| Compound | Case | Method | Remark | Result |
|---|---|---|---|---|
| Ru(CO)5 adsorbed on the Ru(0001) surface | - | RPBE//rev-vdW-DF2 | the same calculation in rev-vdW-DF2 missed its lab check; a ligand is bound by another atom than usual; some starts fell apart, so it may be short-lived | ΔE_ads (negative for stable adsorption) -2.15 eV; formation energy w.r.t. Ru(s) + CH4(g) + H2O(g) + H2(g) 8.26 eV |
| hydroxylated m-HfO2(-111) termination (per nm²: 2.3 terminal OH, 2.3 μ-OH, 2.3 H2O) | N atom (in C8H25N4Sn; bonded to 2 C and Sn; one of 2 alike) of reacted Sn(NMe2)4 (turned into C8H25N4Sn (with H from the slab, on Hf and O)), adsorbed at a surface density of 0.76 × 10¹⁴ per cm² | PBEsol ΔSCF on r²SCAN+rVV10 geometries | its lab check passed, but had no case like this; other products may be lower | binding energy E_b of the nitrogen 1s level with respect to the vacuum level of the surface without adsorbates (calibrated to one measured line) 402.64 eV |